First-principles data

orthorhombic PtMn3 in #59 | r²SCAN | magnetic moment per atom 0.00 Bohr magnetons per atom
hexagonal Al3MnTi2 in #194 | r²SCAN | magnetic moment per atom 0.00 Bohr magnetons per atom
monoclinic ULaSr2S6 in #14 | r2SCAN+rVV10 | magnetic moment per atom 0.00 Bohr magnetons per atom
KBaCrO4 in Pnma | r2SCAN+U | magnetic moment per atom 0.14 Bohr magnetons per atom
monoclinic Cu2H3F6 in #15 | r²SCAN | magnetic moment per atom 0.09 Bohr magnetons per atom
tetragonal Heusler SnFeRh2 | r²SCAN | magnetic moment per atom 1.03 Bohr magnetons per atom [measured: saturation moment per atom = 0.925 μB (tetragonally distorted Heusler, 4.2 K)]
Ti3Ta3Sn2 in Pmm2 | r²SCAN | magnetic moment per atom 0.45 Bohr magnetons per atom
orthorhombic Fe6ZrGe6 in #71 | r²SCAN | magnetic moment per atom 0.00 Bohr magnetons per atom
orthorhombic Ni2V in #63 | r²SCAN | magnetic moment per atom 0.36 Bohr magnetons per atom
Np2SnCl8 in C2/m | r2SCAN+rVV10 | magnetic moment per atom 0.73 Bohr magnetons per atom
tetragonal Al8V in #139 | r²SCAN | magnetic moment per atom 0.00 Bohr magnetons per atom
RbCrF4 in C2/c | r2SCAN+U | magnetic moment per atom 0.00 Bohr magnetons per atom